formula & case & theory & lower bound on the transition state's imaginary frequency [cm-1] & zero-point correction to the transition-state energy (relative to the separated reactants) [eV] \\
\hline
bare W(110) surface & reaction C2F3O* + H2O → C2HF3O + OH* at a full inhibitor layer of CF3COOH (bound by CF3COOH → C2OF3* + O* + ½ H2; 3.4 per nm²), simulation cell cross-section 1.48 nm² & r2SCAN+rVV10 & 1130 & -0.01 \\